Simulation summary

crystal	space group	case	theory	work function φ [eV]
CLa3Sn (101) surface	Pnma	-	DFT (r2SCAN)	3.00
AuCs2 (0001) surface	P-3m1	-	r2SCAN+rVV10	2.11
ScHfN2	P63/mmc	(10-11) surface	DFT (r2SCAN)	3.21
Rh9SrY2 (01-15) surface	R-3m	-	DFT (r2SCAN)	3.72
WRe2Fe2CoP3	Pnma	(121) surface	DFT (r2SCAN)	4.50
CNZr6 (2-1-12) surface	P-31c	-	DFT (r2SCAN)	3.68
Cu3Se2	P-421m	(101) surface	DFT (r2SCAN)	5.25
AsBa2Pd (001) surface	P2_1/m	-	DFT (r2SCAN)	2.24